Simulation summary

At the r2SCAN level, Sc2FeRu5B2 [P4/mbm, no. 127] shows a shear modulus μ of 106 GPa, an E-modulus of 276 GPa, a Poisson's ratio of 0.30, a ρ_calc of 8.66 g/cm3, a bulk modulus of 226 GPa and a universal elastic anisotropy index of 0.11.

At the r2SCAN+rVV10 level, BaCaSnSb2 [Cmc2_1, no. 36] shows a shear modulus μ of 15.6 GPa, an E-modulus of 40.3 GPa, a Poisson's ratio of 0.29, a ρ_calc of 5.13 g/cm3, a bulk modulus of 31.5 GPa and a universal elastic anisotropy index of 0.42.

According to r2SCAN, Ca3PtSi3 [C2/m, no. 12] has a shear modulus μ of 44.2 GPa, an E-modulus of 110 GPa, a Poisson's ratio of 0.24, a ρ_calc of 4.41 g/cm3, a bulk modulus of 69.4 GPa and a universal elastic anisotropy index of 0.25.

According to r2SCAN, Pd2Cu5Ag [I4/mmm, no. 139] has a shear modulus μ of 49.4 GPa, an E-modulus of 134 GPa, a Poisson's ratio of 0.36, a ρ_calc of 10.1 g/cm3, a bulk modulus of 158 GPa and a universal elastic anisotropy index of 1.8.

At the r2SCAN level, Y2Mg3Ni2 [Cmmm, no. 65] shows a shear modulus μ of 27.7 GPa, an E-modulus of 71.2 GPa, a Poisson's ratio of 0.29, a ρ_calc of 4.06 g/cm3, a bulk modulus of 55.2 GPa and a universal elastic anisotropy index of 1.4.

At the r2SCAN level, Y2In3Sn [Pmm2, no. 25] shows a shear modulus μ of 18.5 GPa, an E-modulus of 50.5 GPa, a Poisson's ratio of 0.36, a ρ_calc of 6.96 g/cm3, a bulk modulus of 61.7 GPa and a universal elastic anisotropy index of 6.9.

At the r2SCAN level, Ni7Ge8 [P2/m, no. 10] shows a shear modulus μ of 67.8 GPa, an E-modulus of 176 GPa, a Poisson's ratio of 0.30, a ρ_calc of 8.05 g/cm3, a bulk modulus of 144 GPa and a universal elastic anisotropy index of 0.35.

According to r2SCAN, Zr6InBi [Amm2, no. 38] has a shear modulus μ of 43.6 GPa, an E-modulus of 114 GPa, a Poisson's ratio of 0.31, a ρ_calc of 7.93 g/cm3, a bulk modulus of 98.1 GPa and a universal elastic anisotropy index of 0.42.

According to r2SCAN, HfTi2AlN [Cmcm] has a shear modulus μ of 115 GPa, an E-modulus of 276 GPa, a Poisson's ratio of 0.20, a ρ_calc of 7.10 g/cm3, a bulk modulus of 154 GPa and a universal elastic anisotropy index of 0.11.

At the r2SCAN level, Sc2Zn6Si3 [P-62m] shows a shear modulus μ of 54.1 GPa, an E-modulus of 137 GPa, a Poisson's ratio of 0.26, a ρ_calc of 5.29 g/cm3, a bulk modulus of 96.8 GPa and a universal elastic anisotropy index of 0.05.

According to r2SCAN, LaTm3S6 [P2_1/m, no. 11] has a shear modulus μ of 38.8 GPa, an E-modulus of 100 GPa, a Poisson's ratio of 0.29, a ρ_calc of 5.99 g/cm3, a bulk modulus of 79.0 GPa and a universal elastic anisotropy index of 0.20.

At the r2SCAN level, MgNb2O6 (magnesium niobate) [Pbcn, no. 60] shows a shear modulus μ of 75.9 GPa, an E-modulus of 195 GPa, a Poisson's ratio of 0.28, a ρ_calc of 4.98 g/cm3, a bulk modulus of 149 GPa and a universal elastic anisotropy index of 0.19. In experiments on it, the density is 5.04 g/cm³ (columbite).

According to r2SCAN+rVV10, MgIn4S7 [P-3m1, no. 164] has a shear modulus μ of 8.9 GPa, an E-modulus of 25.1 GPa, a Poisson's ratio of 0.40, a ρ_calc of 4.52 g/cm3, a bulk modulus of 35.5 GPa and a universal elastic anisotropy index of 26.

According to r2SCAN, Ni9Zn2Sb [P4/mmm, no. 123] has a shear modulus μ of 80.9 GPa, an E-modulus of 213 GPa, a Poisson's ratio of 0.31, a ρ_calc of 9.36 g/cm3, a bulk modulus of 190 GPa and a universal elastic anisotropy index of 1.1.

At the r2SCAN level, YMgPt2Ga4 [Amm2] shows a shear modulus μ of 46.7 GPa, an E-modulus of 123 GPa, a Poisson's ratio of 0.31, a ρ_calc of 9.16 g/cm3, a bulk modulus of 108 GPa and a universal elastic anisotropy index of 0.92.

At the r2SCAN level, Ca2Ir2InGe3 [Cm] shows a shear modulus μ of 41.0 GPa, an E-modulus of 105 GPa, a Poisson's ratio of 0.28, a ρ_calc of 8.40 g/cm3, a bulk modulus of 72.9 GPa and a universal elastic anisotropy index of 1.0.